DFT results

compound; system; method; remark; areal number density of film Zn to electrode Ru contacts [per nm²]; d_min(Zn_film–Ru_electrode) [Å]; interatomic distance averaged over Zn(film)···Ru(electrode) contacts [Å]
shorted parallel-plate capacitor made of (0001)-oriented WZ ZnO and (101)-oriented, oxygen-terminated RuO₂ electrodes; 8 cation planes thick, rutile RuO2 strained to fit the film, abrupt single-domain model, at the interface that the polarization points away from; r2SCAN+rVV10; not checked against measurements; 8.3; 3.07; 3.12